Calculated properties

* GaF3(01-12) at its sixfold site, reaction Ga(Me2amd)3* → Ga vacancy + Ga(Me2amd)3(g) (Me2amd = N,N'-dimethylacetamidinate) at a top Ga atom (originally bonded to 6 F), 2.01 nm² cell: rev-vdW-DF2//r2SCAN+rVV10 (remark: not checked against measurements; a state may be metastable) E_des of the etch product 3.72 eV
* ZnF2(110) facet, reaction Zn(en)* + 2 F* → Zn vacancy + ZnF2(en)(g) (en = ethylenediamine) at a top Zn atom (originally bonded to 5 F), periodic surface cell, 1.65 nm² in area: rev-vdW-DF2//r2SCAN+rVV10 (remark: not checked against measurements) E_des of the etch product 4.41 eV
* fluorinated m-ZrO2(-111), F areal density 18.0 × 10¹⁴ cm⁻², reaction Zr(tfac)4* → Zr vacancy + Zr(tfac)4(g) (tfac = trifluoroacetylacetonate) at a top Zr atom (originally bonded to 6 F; already out on the surface, 6.4 Å from its lattice site), rebuilt surface structure, A_cell = 1.33 nm²: rev-vdW-DF2//r2SCAN+rVV10 (remark: not checked against measurements; a state may be metastable; crowded by its periodic images; includes a rearrangement of the surface; the surface has many rebuilt forms, and lower ones may exist; the surface is metastable, as it has a lower form) E_des of the etch product 2.52 eV
* fluorinated MgO(111), with 13.1 F per nm², reaction MgCl2* → Mg vacancy + MgCl2(g) at a top Mg atom (originally bonded to 3 O and 3 F), periodic surface cell, 1.22 nm² in area: r2SCAN+rVV10 (remark: not checked against measurements; a state may be metastable) E_des of the etch product 5.15 eV
* β-ZrF4(100) with one added ZrF4 unit, reaction ZrI3* + F* → ZrFI3(g) at the added Zr atom (originally bonded to 6 F), periodic surface cell, 1.54 nm² in area: rev-vdW-DF2//r2SCAN+rVV10 (remark: not checked against measurements) E_des of the etch product 1.18 eV
* SnF4(001), reaction Sn(dmae)2* + 2 F* → Sn vacancy + SnF2(dmae)2(g) (dmae = 2-dimethylaminoethoxide) at a top Sn atom (originally bonded to 6 F), 1.65 nm² cell: r2SCAN+rVV10 (remark: not checked against measurements) E_des of the etch product 4.62 eV
* AlF3/α-AlF3(01-12) with one AlF3 unit added, reaction Al(tfac)3* → Al(tfac)3(g) (tfac = trifluoroacetylacetonate) at the added Al atom (originally bonded to 5 F), periodic surface cell, 1.92 nm² in area: rev-vdW-DF2//r2SCAN+rVV10 (remark: not checked against measurements; a state may be metastable) E_des of the etch product 2.99 eV
* YF3(010) slab with one more YF3 unit, reaction Y(acac)3* → Y(acac)3(g) at the added Y atom (originally bonded to 6 F), periodic surface cell, 1.66 nm² in area: rev-vdW-DF2//r2SCAN+rVV10 (remark: not checked against measurements) E_des of the etch product 1.80 eV
* BaF2(111), reaction BaH2* → Ba vacancy + BaH2(g) at a top Ba atom (originally bonded to 7 F), 1.48 nm² cell: HSE06-D3(BJ)//r2SCAN+rVV10 (remark: not checked against measurements) E_des of the etch product 5.81 eV
* fluorine-terminated rutile SnO2(110) at 9.3 F nm⁻², reaction Sn(OiPr)3* + F* → Sn vacancy + SnF(OiPr)3(g) at a top Sn atom (originally bonded to 5 O and 1 F), periodic surface cell, 1.29 nm² in area: rev-vdW-DF2//r2SCAN+rVV10 (remark: not checked against measurements; a state may be metastable; sensitive to the slab's thickness) E_des of the etch product 2.94 eV
* CuCl(110) facet, reaction Cu(PMe3)* + Cl* → Cu vacancy + CuCl(PMe3)(g) at a top Cu atom (originally bonded to 3 Cl), periodic surface cell, 1.60 nm² in area: HSE06-D3(BJ)//r2SCAN+rVV10 (remark: not checked against measurements; the whole slab distorted, so it may not be the real surface) E_des of the etch product 2.16 eV
* β-ZrF4(100) with one added ZrF4 unit, reaction Zr(DME)* + 4 F* → ZrF4(DME)(g) (DME = 1,2-dimethoxyethane) at the added Zr atom (originally bonded to 6 F), periodic surface cell, 1.54 nm² in area: rev-vdW-DF2//r2SCAN+rVV10 (remark: not checked against measurements) E_des of the etch product 2.08 eV